Calculated properties

Within r2SCAN+rVV10, a R-3m Bi(0001)/F-43m GaAs(110) junction is found to have a shortest nearest-neighbor distance across the interface of 2.96 angstrom and an interfacial dipole shift of -0.40 eV.

Within r2SCAN+rVV10, a Pm-3m RuAl(110)/I4/mmm Sr3Ti2O7(001) junction is found to have a shortest nearest-neighbor distance across the interface of 1.85 angstrom and an interfacial dipole shift of 2.87 eV.

Fm-3m Ag(111) on P21/c La2SiO5(100) was studied in r2SCAN+rVV10, where its shortest nearest-neighbor distance across the interface equals 2.42 angstrom and its interfacial dipole shift equals 1.81 eV.

a Fm-3m PbS(100)/R-3 Ba2BiSbO6(01-12) junction was studied in r2SCAN+rVV10, where its shortest nearest-neighbor distance across the interface equals 2.37 angstrom.

an I41md NbAs(103)/Ia-3 Gd2O3(110) junction was studied in r2SCAN+rVV10, where its shortest nearest-neighbor distance across the interface equals 1.96 angstrom and its interfacial dipole shift equals 2.46 eV.

a Fd-3m YRh2(111)/P-6m2 InSe(0001) junction was studied in r2SCAN+rVV10, where its shortest nearest-neighbor distance across the interface equals 2.42 angstrom and its interfacial dipole shift equals -1.45 eV.

Within r2SCAN+rVV10, P63/mmc Er(0001) on I-42d AgInSe2(101) is found to have a shortest nearest-neighbor distance across the interface of 2.71 angstrom and an interfacial dipole shift of -1.42 eV.

a P6222 NbSi2(10-10)/P4/nmm NdSF(001) junction was studied in r2SCAN+rVV10, where its shortest nearest-neighbor distance across the interface equals 2.66 angstrom and its interfacial dipole shift equals -1.32 eV.

Within r2SCAN+rVV10, Pm-3m LuMg(100) on Pnna GeAsSe(001) is found to have a shortest nearest-neighbor distance across the interface of 2.60 angstrom and an interfacial dipole shift of -2.00 eV.

Within r2SCAN+rVV10, a Fddd TiSi2(111)/P21/c SrNb2O6(011) junction is found to have a shortest nearest-neighbor distance across the interface of 1.70 angstrom and an interfacial dipole shift of 2.21 eV.

a P63/mmc Ta2GaC(0001)/Immm CsS(011) junction was studied in r2SCAN+rVV10, where its shortest nearest-neighbor distance across the interface equals 2.50 angstrom and its interfacial dipole shift equals 1.92 eV.

Within r2SCAN+rVV10, a Pm-3m CoGa(110)/I41/amd CaCrO4(100) junction is found to have a shortest nearest-neighbor distance across the interface of 1.87 angstrom and an interfacial dipole shift of -0.31 eV.

Fm-3m Au(100) on I-42m Cu2CdSnS4(001) was studied in r2SCAN+rVV10, where its shortest nearest-neighbor distance across the interface equals 2.67 angstrom and its interfacial dipole shift equals 0.55 eV.

Within r2SCAN+rVV10, an I4/m Nb5Te4(100)/Ia-3 Lu2O3(110) junction is found to have a shortest nearest-neighbor distance across the interface of 2.13 angstrom and an interfacial dipole shift of 1.32 eV.

a R-3m PtCoO2(01-12)/F-43m NbFeSb(110) junction was studied in r2SCAN+rVV10, where its shortest nearest-neighbor distance across the interface equals 2.03 angstrom and its interfacial dipole shift equals 1.14 eV.

a P-62m Pd2Si(10-10)/Pn-3m SiC2N4(100) junction was studied in r2SCAN+rVV10, where its shortest nearest-neighbor distance across the interface equals 1.76 angstrom and its interfacial dipole shift equals -1.62 eV.